First-principles data

HfZr3Si2 in Fmm2, No. 42 by DFT-r2SCAN → field gradient Vzz (Hf) 7.60 ×10²¹ V/m², field gradient's asymmetry (Hf) 0.53, quadrupole coupling size (Hf) 620 MHz, highest NQR line (Hf) 129 MHz, field gradient Vzz (Si) 4.63 ×10²¹ V/m², field gradient's asymmetry (Si) 0.01
LaNiAl9 in P63/mmc by DFT-r2SCAN (remark: metallic, and in good metals electrons carry most of the heat) → bulk over shear modulus 2.59, longitudinal sound speed 5.92 km/s, transverse sound speed 2.99 km/s, mean sound speed 3.35 km/s, Debye temperature 383 K, minimum lattice thermal conductivity 0.98 W/(m K)
KTl in Cmce by DFT-HSE06 → calculated band gap 0.38 eV
MgIr4Zn8 in I4/mmm by DFT-r2SCAN → field gradient Vzz (Mg) 1.36 ×10²¹ V/m², field gradient's asymmetry (Mg) 0.00, quadrupole coupling size (Mg) 6.56 MHz, highest NQR line (Mg) 1.97 MHz
Ni8AlGe2 in Immm, No. 71 by DFT-r2SCAN → electrons per atom (filled shells, Ni 3d) 8.9, band centre from the Fermi level (filled shells, Ni 3d) -1.90 eV, electrons per atom (filled shells, Al 3p) 2.5, band centre from the Fermi level (filled shells, Al 3p) -4.04 eV, electrons per atom (filled shells, Ge 4s) 1.5, band centre from the Fermi level (filled shells, Ge 4s) -9.95 eV
Dy2Cu12Ga5 in R-3m by DFT-r2SCAN → mean Bader charge (Dy) 1.64 e, mean Bader charge (Cu) -0.27 e, mean Bader charge (Ga) -0.01 e
La5Zn4In in P4/mmm, No. 123 by DFT-r2SCAN → states at the Fermi level per eV per atom of its element (La 5d) 1.24, states at the Fermi level per eV per atom of its element (La 4f) 0.13, states at the Fermi level per eV per atom of its element (Zn 3d) 0.017, states at the Fermi level per eV per atom of its element (In 5s) 0.045, states at the Fermi level per eV per atom of its element (In 5p) 0.54
SrPd2AsH in Cmcm, No. 63 by DFT-r2SCAN → plasma frequency 3.56 eV, rms Fermi velocity 5.46 ×10⁵ m/s, resistivity times mean free path 22.2 ×10⁻¹⁶ Ω m², lowest plasma frequency 2.69 eV, highest plasma frequency 4.03 eV, resistivity times mean free path along best axis 18.3 ×10⁻¹⁶ Ω m²